DFT results

loss of neutral PF3 from CuCl(PF3)⁻ to form CuCl⁻ in the gas phase / ωB97M-V//ωB97X-D3(BJ) (remark: not checked against measurements) / dissociation energy (T = 0 K): 1.13 eV
adsorbed Ir monomer on compressively strained Ta(110) (3%, biaxial) / RPBE (remark: not checked against measurements) / surface migration energy by the hopping mechanism, easiest direction: 0.722 eV
CoSi (space group P213), free-standing 0.42 nm diameter [110] nanowire, 8 atoms per repeat, as Co4Si4, 300 K, current along the wire / PBEsol on rescaled r2SCAN geometries (remark: not checked against measurements; partly reconstructed from the ideal cut) / ballistic conductance G with a rigid -0.2 eV shift of the Fermi level: 0.581 G₀ / ballistic conductance G with a rigid -0.1 eV shift of the Fermi level: 0.472 G₀ / ballistic conductance G with a rigid +0.1 eV shift of the Fermi level: 0.646 G₀ / ballistic conductance G with a rigid +0.2 eV shift of the Fermi level: 0.972 G₀
CH3CH2CH2CH2_ad → CH3CH2CH2CH_ad + H_ad on TiSi2(021) (C49 phase, Si termination, axes b > c > a) / harmonic transition-state theory on rev-vdW-DF2 (remark: this method missed its lab check on barriers) / log10 k_f(200 °C) in s⁻¹: 4.7 / log10 k_f(300 °C) in s⁻¹: 6.2 / log10 k_f(400 °C) in s⁻¹: 7.3 / 300 °C reverse rate constant per site at unit coverages, log10(k/s⁻¹): 9.1
TMSCl on clean Cu2O(111), coverage 0.81 per nm², intact / r2SCAN+rVV10 (remark: at best metastable, as a reacted form is lower in r2SCAN+rVV10) / substrate deformation energy E_def,sub: 0.27 eV / adsorbate strain energy (distortion/interaction analysis): 0.08 eV / ΔE_int of the deformed adsorbate and slab: -1.39 eV / nonlocal vdW term of the adsorption energy: -0.37 eV
YAl3N4 (space group Cm), indium on the aluminum site, an ordered alloy, on the 2a site with 4 N neighbours at a mean 1.96 Å / r2SCAN with HSE06 band edges (remark: a lower state may be missing; such peaks were too low in GaN) / luminescence band maximum for radiative capture of a hole by the defect with charge -2: 2.68 eV
wurtzite gallium mononitride, gallium–nitrogen divacancy, in its lowest form at each charge / HSE (remark: not checked against measurements) / thermodynamic transition level ε(0/-1) relative to the valence band maximum at a hydrostatic volumetric strain of -1.5%: 1.225 eV / thermodynamic transition level ε(0/-1) relative to the valence band maximum at a hydrostatic volumetric strain of +1.5%: 1.590 eV / CTL (0/-1) referenced to the valence band edge, -2% in-plane biaxial strain on (001): 0.983 eV / CTL (0/-1) referenced to the valence band edge, +2% in-plane biaxial strain on (001): 1.684 eV / (0/-1) charge transition level above the VBM at -1% strain under uniaxial stress along [100], most favorable defect orientation: 1.266 eV / (0/-1) charge transition level above the VBM at +1% strain under uniaxial stress along [100], most favorable defect orientation: 1.448 eV
elementary step HCHO* → HCO* + H* at the Ni/Si-terminated (111) surface of NiSi / optB88-vdW//rev-vdW-DF2 (remark: not checked against measurements) / reaction energy relative to isolated adsorbed species, without coadsorbate interactions: -0.07 eV